{"compound": "ligand-exchange equilibrium [Ge(OH)4] + C4H6O6 ⇌ [Ge(C4H4O6)(OH)2(H2O)] + H2O in water", "system": "ligand, in any protonation state: L-tartrate", "method": "ωB97M-V/SMD//B3LYP-D4 with 12 explicit outer waters", "remark": "not checked against measurements, and ωB97M-V/SMD's mean absolute error on binding constants is 1.8 log units", "log_10 K (25 °C)": 4.2, "standard Gibbs free energy of reaction at 25 °C [kJ/mol]": -24.0}
{"compound": "amorphous In-Ga-Zn-O (In:Ga:Zn = 1:3:2)", "system": "O atom (bonded to 2 Ga and 1 Zn at 1.82 to 1.97 Å) (the higher in coupling of 2 such), undefected host, quenched structure no. 5", "method": "r2SCAN with semicore states", "remark": "such values missed their lab check; a learned potential made the glass", "¹⁷O NMR quadrupolar coupling parameter C_Q [MHz]": 6.00}